r²SCAN+U run on KFePt2O6 (P-31m), temperature: 300 (remark: without scattering by spins) finished: r2SCAN+U Boltzmann-transport lattice thermal conductivity κl along the highest-κ direction at 300 K = 8.41 W m⁻¹ K⁻¹, r2SCAN+U BTE mean phonon thermal conductivity at 300 K neglecting phonon-isotope scattering = 5.97 W m⁻¹ K⁻¹, κph,a (300 K, r2SCAN+U BTE) = 8.41 W m⁻¹ K⁻¹, lattice thermal conductivity along the b axis at 300 K (BTE, r2SCAN+U) = 8.41 W m⁻¹ K⁻¹, κL along c at 300 K (r2SCAN+U, phonon BTE) = 0.99 W m⁻¹ K⁻¹
r²SCAN+U run on monoclinic lithium nickel oxide (LiNiO2) (C2/m), temperature: 300 (remark: without scattering by spins) finished: r2SCAN+U Boltzmann-transport lattice thermal conductivity κl along the highest-κ direction at 300 K = 27.94 W m⁻¹ K⁻¹, r2SCAN+U BTE mean phonon thermal conductivity at 300 K neglecting phonon-isotope scattering = 16.04 W m⁻¹ K⁻¹, κph,a (300 K, r2SCAN+U BTE) = 13.11 W m⁻¹ K⁻¹, lattice thermal conductivity along the b axis at 300 K (BTE, r2SCAN+U) = 27.94 W m⁻¹ K⁻¹, κL along c at 300 K (r2SCAN+U, phonon BTE) = 6.43 W m⁻¹ K⁻¹